First-principles data

compound, system, functional, remark, area-normalised count of contacts from film hafnium to electrode tantalum [per nm²], minimum distance between Hf in the film and Ta in the electrode [Å], mean interfacial bond length between film Hf and electrode Ta [Å]
"TaN/o-Hf0.5Zr0.5O2/TaN stack in short circuit ((001)-oriented Pca2_1 film, Ta-terminated (111) electrodes)", "6 cation planes thick, ordered alloy, rock-salt TaN strained to fit the film, abrupt single-domain model, polarization counted from cubic fluorite, at the interface that the polarization points toward", r2SCAN+rVV10, not checked against measurements; an electrode reconstructed, 15.1, 2.91, 3.35